OH-terminated amorphous SiO2 (4.1 OH nm⁻²), band of the Si-O stretch of OH bonded to Si (mixed with the motion of the slab's own bonds; the lower in wavenumber of 2 such; one mode per cell) at the reacting site before the step O-H* + O-SiH3* → (O)2SiH2* + H2 (earlier: SiH3(NiPr2) binds at O-H and loses NiPr2 as HNiPr2), 1.5 nm² cell; rev-vdW-DF2 (remark: not checked against measurements; one small patch, and a learned potential made the glass); IR intensity per cell with the field normal to the surface 13 km/mol
cyclo[CH(SiI2)CHCHCHCH] ring adsorbed on the Si-terminated TiSi2(111) surface (C54 structure); RPBE//rev-vdW-DF2 (remark: the same calculation in rev-vdW-DF2 missed its lab check); formation energy w.r.t. HI(g) + SiH4(g) + CH4(g) + H2(g) 5.55 eV